## orthorhombic BiYO3 in Pnma, #62, valence-band holes
HSE06 with spin–orbit coupling results
highest power factor over relaxation time (300 K): 5.2 ×10¹⁰ W/(m K² s)
highest power factor over relaxation time (600 K): 14 ×10¹⁰ W/(m K² s)
highest power factor over relaxation time (900 K): 24 ×10¹⁰ W/(m K² s)

## pyrite-type SiN2, valence-band holes
r2SCAN with spin–orbit coupling results
highest power factor over relaxation time (300 K): 36 ×10¹⁰ W/(m K² s)
highest power factor over relaxation time (600 K): 78 ×10¹⁰ W/(m K² s)
highest power factor over relaxation time (900 K): 120 ×10¹⁰ W/(m K² s)

## monoclinic PtP2O7 in P2_1/c, #14, conduction electrons
HSE06 with spin–orbit coupling results
highest power factor over relaxation time (with a coefficient of at least 100 microvolt per K, 300 K): 8.5 ×10¹⁰ W/(m K² s)

## Ba2TeSe in Pmmn, electrons
HSE06 with spin–orbit coupling results
highest power factor over relaxation time (300 K): 10 ×10¹⁰ W/(m K² s)
highest power factor over relaxation time (600 K): 28 ×10¹⁰ W/(m K² s)
highest power factor over relaxation time (900 K): 51 ×10¹⁰ W/(m K² s)

## cubic Sr2NF in Fd-3m, #227, valence-band holes
r2SCAN with spin–orbit coupling results
remark: The holes are so heavy that they may hop rather than move in bands, which the calculation assumes
highest power factor over relaxation time (300 K): 8.4 ×10¹⁰ W/(m K² s)
highest power factor over relaxation time (600 K): 12 ×10¹⁰ W/(m K² s)
highest power factor over relaxation time (900 K): 14 ×10¹⁰ W/(m K² s)

## PrTeCl in P4/nmm, holes
r2SCAN with spin–orbit coupling results
remark: The undoped crystal's own electrons and holes change the coefficient by 10 μV/K or more up to 10¹⁸ per cm³ at 600 K and up to 10¹⁹ at 900 K, and the second set's often at heavier doping and lower temperature too. Those values hang on the gap, and on giving electrons and holes the same relaxation time. r2SCAN usually makes a gap too narrow. In the DFT code and without spin-orbit coupling, HSE06 gives these bands a gap of 1.01 eV
highest power factor over relaxation time (300 K): 4.5 ×10¹⁰ W/(m K² s)
highest power factor over relaxation time (600 K): 13 ×10¹⁰ W/(m K² s)
highest power factor over relaxation time (900 K): 22 ×10¹⁰ W/(m K² s)

## LiAlGe in F-43m, holes
r2SCAN with spin–orbit coupling results
remark: The undoped crystal's own electrons and holes change the coefficient by 10 μV/K or more up to 10¹⁸ per cm³ at 300 K, up to 10¹⁹ at 600 K and up to 10²⁰ at 900 K, and the second set's often at heavier doping and lower temperature too. Those values hang on the gap, and on giving electrons and holes the same relaxation time. r2SCAN usually makes a gap too narrow. HSE06 gives these bands a gap of 0.35 eV
highest power factor over relaxation time (with a coefficient of at least 100 microvolt per K, 300 K): 11 ×10¹⁰ W/(m K² s)

## Zn2(HPO3)2·5H2O in P-1, electrons
r2SCAN with spin–orbit coupling results
highest power factor over relaxation time (300 K): 4.2 ×10¹⁰ W/(m K² s)
highest power factor over relaxation time (600 K): 11 ×10¹⁰ W/(m K² s)
highest power factor over relaxation time (900 K): 16 ×10¹⁰ W/(m K² s)

## BaZrWO6 in P-31c, electrons
r2SCAN with spin–orbit coupling results
highest power factor over relaxation time (300 K): 9.2 ×10¹⁰ W/(m K² s)
highest power factor over relaxation time (600 K): 8.9 ×10¹⁰ W/(m K² s)
highest power factor over relaxation time (900 K): 8.3 ×10¹⁰ W/(m K² s)

## BiI3 in P-31m, holes
r2SCAN with spin–orbit coupling results
remark: The undoped crystal's own electrons and holes change the coefficient by 10 μV/K or more up to 10¹⁸ per cm³ at 900 K, and the second set's often at heavier doping and lower temperature too. Those values hang on the gap, and on giving electrons and holes the same relaxation time. r2SCAN usually makes a gap too narrow. HSE06 gives these bands a gap of 1.53 eV
highest power factor over relaxation time (300 K): 13 ×10¹⁰ W/(m K² s)
highest power factor over relaxation time (600 K): 22 ×10¹⁰ W/(m K² s)
highest power factor over relaxation time (900 K): 27 ×10¹⁰ W/(m K² s)

## BiInTa2O8 in P-1, holes
r2SCAN with spin–orbit coupling results
remark: The holes are so heavy that they may hop rather than move in bands, which the calculation assumes
highest power factor over relaxation time (300 K): 9.0 ×10¹⁰ W/(m K² s)
highest power factor over relaxation time (600 K): 10 ×10¹⁰ W/(m K² s)
highest power factor over relaxation time (900 K): 10 ×10¹⁰ W/(m K² s)

## monoclinic Ge2Sb2Te5 in Cm, #8, conduction electrons
HSE06 with spin–orbit coupling results
highest power factor over relaxation time (300 K): 10 ×10¹⁰ W/(m K² s)
highest power factor over relaxation time (600 K): 29 ×10¹⁰ W/(m K² s)
highest power factor over relaxation time (900 K): 44 ×10¹⁰ W/(m K² s)

## monoclinic Rh2GaBiS6 in P2_1/m, #11, valence-band holes
r2SCAN with spin–orbit coupling results
remark: The undoped crystal's own electrons and holes change the coefficient by 10 μV/K or more up to 10¹⁸ per cm³ at 600 K and up to 10¹⁹ at 900 K, and the second set's often at heavier doping and lower temperature too. Those values hang on the gap, and on giving electrons and holes the same relaxation time. r2SCAN usually makes a gap too narrow. HSE06 gives these bands a gap of 1.55 eV
highest power factor over relaxation time (300 K): 5.2 ×10¹⁰ W/(m K² s)
highest power factor over relaxation time (600 K): 9.5 ×10¹⁰ W/(m K² s)
highest power factor over relaxation time (900 K): 14 ×10¹⁰ W/(m K² s)

## triclinic V4Bi6CaO20 in P-1, #2, valence-band holes
HSE06 with spin–orbit coupling results
highest power factor over relaxation time (300 K): 8.9 ×10¹⁰ W/(m K² s)
highest power factor over relaxation time (600 K): 9.3 ×10¹⁰ W/(m K² s)
highest power factor over relaxation time (900 K): 9.2 ×10¹⁰ W/(m K² s)

## CdZn4Se5 in I-4m2, electrons
r2SCAN with spin–orbit coupling results
highest power factor over relaxation time (300 K): 1.4 ×10¹⁰ W/(m K² s)
highest power factor over relaxation time (600 K): 3.8 ×10¹⁰ W/(m K² s)
highest power factor over relaxation time (900 K): 6.8 ×10¹⁰ W/(m K² s)

## monoclinic BeSiAsP in Cc, #9, valence-band holes
r2SCAN with spin–orbit coupling results
highest power factor over relaxation time (300 K): 13 ×10¹⁰ W/(m K² s)
highest power factor over relaxation time (600 K): 42 ×10¹⁰ W/(m K² s)
highest power factor over relaxation time (900 K): 77 ×10¹⁰ W/(m K² s)